Calculated properties

transition-state theory on r²SCAN+rVV10 gives the reaction O-[C3H9Si]* + ZrCp(NMe2)3 → O-Zr(C5H5)(NMe2)2* + [C3H9Si]NMe2 (ZrCp(NMe2)3 = (cyclopentadienyl)tris(dimethylamido)zirconium) at a full inhibitor layer of (dimethylamino)trimethylsilane (bound by SiMe3(NMe2) + H* → SiC3H9* + C2H7N; 2.5 per nm²) on a-HfO2 (6.7 OH/nm²) (surface cell area 1.19 nm², p = 10 Pa) (remark: not checked against measurements; a higher saddle may lie on the way; a spectator ligand has slipped on or left its metal; from a constrained structure, not a true saddle; one patch of a glass that a learned potential made; with estimated vibrations) a log10 of the site-normalised net rate (s⁻¹) at 150 °C, parallel reactions not considered of -31.3, a log10 of the site-normalised net rate (s⁻¹) at 250 °C, parallel reactions not considered of -26.4 and a log10 of the site-normalised net rate (s⁻¹) at 350 °C, parallel reactions not considered of -23.0.